DFT (PBEsol) run on polar orthorhombic (Pca21) Hf0.5Zr0.5O2 with Sc on 6.25% of the cation sites and H on 3.12% of the anion sites, stress-free, one quasi-random Hf15Zr15Sc2O62H2 cell (remark: not checked against measurements) finished: mean optical permittivity = 5.33
DFT (PBEsol) run on tetragonal HfO2:Sc,V (P42/nmc, 9.38% Sc and 9.38% V relative to all cations), σ = 0, single SQS configuration, Hf26Sc3V3O64 (remark: not checked against measurements; the tetragonal cell is distorted, and is tetragonal only on average; the cell is held, and may deform if free) finished: mean optical permittivity = 5.41
hybrid DFT (HSE06) run on polar orthorhombic (Pca21) Hf0.5Zr0.5O2 with Y on 6.25% of the cation sites and Cl on 3.12% of the anion sites, stress-free, one quasi-random Hf15Zr15Y2O62Cl2 cell (remark: not checked against measurements) finished: mean optical permittivity = 4.54
DFT (PBEsol) run on m-phase HfO2 (P21/c) containing strontium at 3.12% and molybdenum at 3.12% of all cations, σ = 0, single SQS configuration, Hf30SrMoO64 (remark: not checked against measurements) finished: mean optical permittivity = 5.11